crystal & system & method & remark & result \\
\hline
In-Zn-O in the amorphous phase (In:Zn at. ratio 1:2) & Zn atom (bonded to 4 O; to 5 O without the defect; 2.42 Å from the defect) at an O vacancy (charge 0; the missing O was bonded to 3 In and 2 Zn; nearest metals Zn at 1.6 Å, In at 1.9 Å, In at 2.4 Å, Zn at 2.4 Å and In at 2.7 Å) & LAK on r2SCAN geometries & such values missed their lab check; a learned potential made the glass; includes a lasting rearrangement of the glass & C_Q(⁶⁷Zn) 18.1 MHz \\
In-Zn-O in the amorphous phase (In:Zn at. ratio 1:3) & Zn atom (bonded to 4 O at 1.92 to 2.02 Å) (the higher in coupling of 2 such), non-defective cell, melt-quench realization 6 & DFT-r2SCAN & such values missed their lab check; a learned potential made the glass; the sign means little, as η is near 1 & C_Q(⁶⁷Zn) 12.1 MHz; asymmetry parameter η of the electric field gradient tensor 0.93 \\